{"compound": "CsCl-type NiAl", "method": "HSE06", "formation energy [eV/atom]": -0.72, "experiment": "formation enthalpy = -118.5 kJ/mol (β)"}